Simulation summary

| Formula | Space group | System | Method | Remark | Result |
|---|---|---|---|---|---|
| dissociative electron attachment to gas-phase MoOF3 yielding MoOF2⁻ + F | - | - | ωB97M-V//ωB97X-D3(BJ) | not checked against measurements | thermochemical threshold at 0 K 2.88 eV |
| gaseous RhI3 | - | 10 Pa mixed with 100 Pa of N2 | unimolecular rate theory on ωB97M-V//PBE0-D3(BJ) | this method missed its lab check on main-group rates; the fastest channel needs a change of spin, so may be far slower; unsure, as CCSD(T) disagrees; a ground state's spin is unsure | log10 of an upper bound on the total one-step unimolecular decomposition rate in s⁻¹ at 100 °C -7.4; log10 of an upper bound on the total one-step unimolecular decomposition rate in s⁻¹ at 200 °C -3.6; log10 of an upper bound on the total one-step unimolecular decomposition rate in s⁻¹ at 300 °C -1.2; log10 of an upper bound on the total one-step unimolecular decomposition rate in s⁻¹ at 400 °C 0.4; lower bound on the temperature at which the total one-step unimolecular decomposition rate reaches 0.01 s⁻¹ 260 °C |
| the reaction Ti(CH3CH(CH3)O)2* → Ti(CH3CH(CH3)O)* + CH3CH(CH3)O* on Si-terminated C49-TiSi2(021) (axes a < c < b) | - | - | RPBE//rev-vdW-DF2 | the surface itself rearranges; the top lies below the separated reactants or products | activation energy from the adsorbed reactant -0.02 eV |
| 4H-SiC(000-1) with bilayer-height steps and H termination away from the reaction site | - | reaction SiH3* + H* → SiH2* + H2(g) (elimination from an adsorbed fragment; the group's H leaves with the other site's H, and its Si atom bonds to that site) at an atom of a step's edge and a top atom bonded to it (Si-SiH3 and C-H), 2.62 nm² supercell | ωB97M-V//r2SCAN+rVV10 with a CCSD(T) cluster correction | not checked against measurements | forward activation energy 4.11 eV; activation energy of the reverse reaction starting from the adsorbed products 1.99 eV |
| hydroxylated α-cristobalite SiO2(101) with 4.9 single silanols per nm² | - | reaction O-SiMe3* + H2O → O-H* + SiMe3(OH) (inhibitor's displacement; following O-H* + SiMe3(NMe2) → O-SiMe3* + HNMe2; the grafted Si is bonded to one O of the surface), 1.63 nm² supercell | transition-state theory on RPBE//r2SCAN+rVV10 | not checked against measurements | decadic logarithm of the rate per available site in 1/s, from the gas phase over the barrier, at 1 Torr and 100 °C -19.5; decadic logarithm of the rate per available site in 1/s, from the gas phase over the barrier, at 1 Torr and 200 °C -15.2; decadic logarithm of the rate per available site in 1/s, from the gas phase over the barrier, at 1 Torr and 300 °C -12.3; decadic logarithm of the rate per available site in 1/s, from the gas phase over the barrier, at 1 Torr and 400 °C -10.3; log₁₀ of the first-order rate constant for reaction from the adsorbed state, in s⁻¹, at 100 °C -12.4; log₁₀ of the first-order rate constant for reaction from the adsorbed state, in s⁻¹, at 200 °C -7.3 |
| HfReSi | P-62m | r2SCAN-optimized geometry | HSE06 + Boltzmann transport with a constant mean free path | the same calculation in r2SCAN missed its lab check; so anisotropic that a polycrystal's value can lie far from the mean | ordinary Hall coefficient for B ∥ a and ωcτ ≪ 1 at 295 K (RH < 0 for electrons) 12.9 ×10⁻¹⁰ m³/C; 295 K low-field ordinary Hall coefficient (B along c, electrons negative, holes positive) 18.3 ×10⁻¹⁰ m³/C; low-field ordinary Hall constant at 295 K, averaged over field directions (positive if hole-like) 14.7 ×10⁻¹⁰ m³/C |
| β-Ga2O3 | C2/m | complex formed by carbon on the oxygen site and carbon on the oxygen site (C_O–C_O), charge -2, on the O site with 3 Ga at 1.84 to 1.94 Å, atom: Ga with 1 C at 1.96 Å and 5 O at 1.99 to 2.28 Å, 2.0 Å from the defect | HSE06 ΔSCF on r2SCAN geometries | such values missed their lab check, which had only other elements | Ga 2p core-level shift relative to the same site in the perfect crystal -1.31 eV; Ga 2p XPS chemical shift vs. the mean of all gallium sites in the defect-free crystal -1.35 eV |
| Pca2₁ Hf0.5Zr0.5O2 with 18.8% Nd on cation sites, compensated by vacancies on 4.69% of O sites | - | fully relaxed, single Hf13Zr13Nd6O61 SQS | r2SCAN | the polar phase is strongly distorted | εr^S (static, mean) 25.9; static relative permittivity εr along the long axis a at constant strain 23.2; static dielectric constant along b at fixed strain 26.4; κ along the polar axis c (static, fixed strain) 28.1 |
| charge-compensated Sc-doped tetragonal HfO2 (P42/nmc) with Sc on 6.25% of cation sites and vacancies on 1.56% of O sites | - | lattice-matched to the polar phase's (001) plane under 0% biaxial strain, own minimum-energy orientation, cation disorder from a single Hf30Sc2O63 SQS | LDA | not checked against measurements; the tetragonal cell is distorted, and is tetragonal only on average | shortest edge length of the pseudo-cubic unit cell 4.977 angstrom; pseudocubic lattice parameter bpc, with apc ≤ bpc ≤ cpc 5.026 angstrom; longest edge of the pseudocubic cell 5.174 angstrom |
| gaseous Nb(NtBu)Cl | - | name: (tert-butylimido)chloroniobium | ωB97X-D3(BJ) | - | zero-point vibrational energy (ZPVE) 3.485 eV |
| gas-phase dissociative ionization e⁻ + TeCl(OMe) → TeCl + OCH3⁺ (rearranged) + 2 e⁻ | - | - | B2GP-PLYP-D3(BJ)//ωB97X-D3(BJ) | not checked against measurements | thermochemical threshold at 0 K 9.40 eV |
| adsorbed CO on Ru(0001) with preadsorbed N at 5.9 atoms/nm² | - | supercell area of 1.02 nm² | r2SCAN+rVV10//rev-vdW-DF2 | the same calculation in rev-vdW-DF2 missed its lab check on clean surfaces | adsorption energy, with more negative values meaning stronger binding -2.11 eV; ΔE_ads relative to the clean surface (positive = weaker adsorption) 0.11 eV |
| non-crystalline In–Ga–Zn oxide with [In]:[Ga]:[Zn] = 2:1:2 | - | Ga atom (bonded to 5 O; 3.61 Å from the defect) at interstitial H (charge -1; as H on metal; nearest metals Ga at 1.6 Å, Ga at 2.1 Å, Zn at 2.9 Å, Ga at 3.2 Å and Ga at 3.2 Å) | r2SCAN | not checked against measurements; a learned potential made the glass; usually not the lowest form at this charge; without the cell's charged background, about 0.2 eV higher per unit of positive charge; with the core hole its sign may differ | Ga 1s XPS binding energy shift (initial-state approximation) referenced to the mean of all Ga sites in the defect-free film -0.01 eV; Ga 1s binding energy shift in the initial-state approximation, relative to the same atom without the defect 0.00 eV |
| Si-terminated fluorite NiSi2(111) with 4.0 Cl atoms per nm², deposited at random and annealed | - | mean of 2 samples, cut with its top layer 0.78 Å above the next (Ni) layer, 151 Å² surface cell | r2SCAN + Boltzmann transport | this method missed its lab check on pure metals; the samples are probably one ordered structure | 1 - p (0 for a specular surface) 0.589; resistivity increase due to surface scattering times film thickness, per surface, for thick films 17.87 μΩ cm nm |
| amorphous Al2O3 with 7.2 F per nm² | - | reaction Al(hfac)* + F* + Hhfac(g) → Al(hfac)2* + HF(g) at a top Al atom (originally bonded to 2 O and 2 F), 1.11 nm² cell | rev-vdW-DF2//r2SCAN+rVV10 | not checked against measurements; a state may be metastable; crowded by its periodic images; one patch of a glass that a learned potential made; the surface is metastable, as it has a lower form | ΔE_uptake of the ligand 0.05 eV |
| C at the coherent Cu(111)/bilayer h-BN interface | - | 1 solute per 0.66 nm², 1:1 surface unit cell match, twist angle 0°, BN strain 0.7% and 0.7% | RPBE+D4 | the same calculation in r2SCAN missed its lab check; an idealized interface, with no sites tried inside the BN | Rice-Wang change in work of separation per solute atom, solute on the Cu fracture surface (negative if embrittling) 0.04 eV |
| hydrogenated amorphous silicon carbonitride (SiCN:H) with 39% H (modelled as Si36N22C28H54) | - | reaction Si-N + H2S → Si-SH + H-N of one molecule with one Si-N bond, at one 1.73 Å bond picked as typical, with the attacked Si bonded to 2 N and 2 C, and the leaving N to 1 H and 2 Si at angles of 121° and 123° to the bond | r2SCAN on r2SCAN+rVV10 geometries | the same calculation in r2SCAN+rVV10 missed its lab check on reaction energies; the glass is a bond-switching model; the attacked bond doesn't fully break | reaction energy relative to the gas-phase molecule and the pristine glass (negative = exothermic) 1.17 eV |
| hydrogen-passivated silicon (110) surface outside the reaction site | - | reaction Si3H8(g) → Si2H5* + SiH3* (dissociative adsorption) at two bonded surface atoms (bare Si and bare Si), 1.25 nm² supercell | r2SCAN+rVV10 | - | d_Si–Si in the final state (FS), shorter of two bonds formed 2.35 angstrom; maximum length of the two newly formed Si-Si bonds in the product state 2.36 angstrom |
| YAG (Y3Al5O12) | - | arsenic on the yttrium site (As_Y), using elemental reference phases for the atomic chemical potentials | rev-vdW-DF2 with HSE06 band edges | not checked against measurements | energy of defect formation with the Fermi level at the gap centre 7.86 eV; equilibrium charge state for a mid-gap Fermi level 0.00 e |
| non-crystalline In–Ga–Zn oxide with [In]:[Ga]:[Zn] = 4:1:1 | - | O atom (bonded to 2 In, 1 Ga and 1 Zn; 2.94 Å from the defect) at an O vacancy (charge +2; the missing O was bonded to 2 In, 1 Ga and 1 Zn; nearest metals Ga at 2.3 Å, In at 2.3 Å, In at 2.5 Å, Zn at 2.7 Å and In at 3.6 Å) | LAK on r2SCAN geometries | such values missed their lab check; a learned potential made the glass; includes a lasting rearrangement of the glass; the sign means little, as η is near 1 | ¹⁷O NMR quadrupolar coupling parameter C_Q -2.80 MHz |
| wurtzite-type AlN with gallium substituted on 16.7% and gadolinium on 16.7% of the cation sites | - | no applied stress, one SQS realization with cell contents Al32Ga8Gd8N48, uniformly poled (one domain) | PBEsol | the same calculation in r2SCAN+rVV10 missed its lab check | piezoelectric charge constant d33 8.7 pm/V; piezoelectric charge constant d31 -3.8 pm/V; piezoelectric charge constant d15 -5.0 pm/V; effective thin-film piezoelectric constant d33,f, clamped in plane, along c 5.66 pm/V |
| reaction MoO2I2(g) + 1/2 chd(g) → Mo(s) + 1/3 C6H6(g) + CO2(g) + 2 HI(g) | - | chd: 1,3-cyclohexadiene | ωB97M(2) with measured sublimation enthalpies | the same calculation in ωB97M-V missed its lab check | ΔH_298K for the reaction 0.64 eV |
| Ge-Si bond oxidation in an aqueous medium with H2O2 as the oxidizing agent (SiGe represented by a Ge(SiH3)F2-SiH3 cluster) | - | multistep oxidation in 1 M etchant with 3 extra explicit solvent waters | LC-ωPBE-D3(BJ)/SMD//B3LYP-D4 | this method missed its lab check; ωB97M-V's barriers for Ge and SiGe are far above those from measured etch rates | activation free energy at 25 °C (largest rise from the reactants or any earlier minimum) 110.5 kJ mol⁻¹; log10 k (Eyring, per bond, k in s⁻¹, 25 °C, 1 M etchant) -6.6 |
| dissociation of adsorbed CH3CH(CH2)CH3 into adsorbed CH3CH(CH)CH3 and an adsorbed H atom on Al-terminated γ-TiAl(110) | - | - | r2SCAN+rVV10//rev-vdW-DF2 | the same calculation in rev-vdW-DF2 missed its lab check; the slab's lower magnetic state isn't used | activation energy from the adsorbed reactant 0.72 eV |
| a-Si:H supercell of composition H12Si108 (hydrogen atomic fraction 10%) | - | one H2 molecule, one simulation cell's bottleneck, ring of 15 Si atoms, centered 1.4 Å from the closest atom of the pristine glass, closest contact H···H = 1.62 Å | r2SCAN+rVV10 | not checked against measurements; a learned potential made the glass; for the intact gas, which may also react with the glass | Ea for permeation (highest transition state on the easiest route through the glass vs. the free gas) 0.87 eV; Ea for diffusion (highest transition state on the easiest route through the glass vs. the most stable site) 0.87 eV; ZPE-corrected minus uncorrected permeation barrier 0.09 eV |
| CpH adsorbed on Si-terminated tetragonal MoSi2(112) | - | - | detailed balance with unit sticking on rev-vdW-DF2 | this method missed its lab check on binding energies | log10(kd/s⁻¹) for desorption at 200 °C -0.4; log10(kd/s⁻¹) for desorption at 300 °C 2.9; log10(kd/s⁻¹) for desorption at 400 °C 5.1 |
| isolated system of two neutral iron atoms | - | lowest electronic state found, classical scattering, repulsive part of the potential, vs. center-of-mass energy | scalar-relativistic r2SCAN | not checked against measurements | elastic momentum-transfer cross section Qm at 100 eV 2.89 Å²; elastic momentum-transfer cross section Qm at 300 eV 1.84 Å²; elastic momentum-transfer cross section Qm at 1000 eV 1.02 Å²; elastic momentum-transfer cross section Qm at 3000 eV 0.540 Å² |
| HfO2 | Pca21 | Al on Hf's site, charge 0, spin 1/2, about C1 symmetry, nucleus: O with 3 Hf at 2.02 to 2.10 Å, 2.8 Å from the atom with the most spin | PBEsol on HSE06 geometries | a lower, rearranged state exists; the electron may be partly the host's own | ¹⁷O A_iso -1.50 MHz; A_dip(¹⁷O) (A∥ = A_iso + 2A_dip) -3.55 MHz; nuclear quadrupole coupling constant of ¹⁷O -0.98 MHz; atomic spin population (Voronoi partitioning) 0.021 electrons |
| gas-phase dissociative ionization e⁻ + AlMe2(OEt) → AlMe(OEt)⁺ + CH3 + 2 e⁻ | - | - | r2SCAN-D4//ωB97X-D3(BJ) | not checked against measurements | thermochemical threshold at 0 K 9.69 eV |
| the Σ19 (331)[1-10] symmetric tilt grain boundary in CsCl-type RhAl | - | - | r2SCAN | - | distance from the centre of the largest interstitial void to the nearest atomic nucleus 2.16 angstrom |
| gas-phase formation of RhI(CO)2 and HCl from RhCl(CO)2 and HI by protonolysis | - | - | PW6B95-D3(BJ)//ωB97X-D3(BJ) | the same calculation in ωB97M-V missed its lab check on transition metals' reaction enthalpies | enthalpy change of the reaction at 298 K -31.6 kJ mol⁻¹ |
| Si dangling bond bonded to two O atoms and one Si atom near the interface between SiO2 and Si(110) | - | 1.4 angstroms inside the SiO2 (amorphous) from interface 1 | r2SCAN | one site in one model; the same calculation in HSE06 missed its lab check | ε(+1/0) − E_VBM, Si 0.29 eV |